First-principles data

crystal  space group  expt.  method  remark  formation energy [eV per atom]
trigonal TiBaP₂O₈  P3̄m1  -  r²SCAN  -  -2.95
tetragonal IrLaGe  I4₁md  -  r²SCAN  -  -0.94
hexagonal Sc₂S  P6₃mc  -  LDA  -  -1.40
orthorhombic tricopper silicide  Pmmm  Cu3Si (phase not stated): formation enthalpy = -13.6 kJ/mol  HSE  doubtful: it includes the strain energy of another functional's geometry  0.03
ScMoN3  Pmc21  -  LDA  doubtful: it includes the strain energy of another functional's geometry  -1.12
monoclinic ScIn₂AsS₃  Cm  -  LDA  -  -0.78
trigonal AlRu₂Si₂  P3̄m1  -  r2SCAN+rVV10  -  -0.42
tetragonal Al₂AgPt₂Ru  P4̄m2  -  LDA  doubtful: it includes the strain energy of another functional's geometry  -0.12
Ba3Sc2ZrS7O2  C2/m  -  r²SCAN  -  -2.36
Ta3Nb2W  Cmmm  -  revTPSS  doubtful: it includes the strain energy of another functional's geometry  -0.02
monoclinic HgAg₂SiSSe₃  Cm  -  GGA-PBEsol  -  -0.26
Zr3S2Se4  R3  -  LDA  doubtful: it includes the strain energy of another functional's geometry  -1.45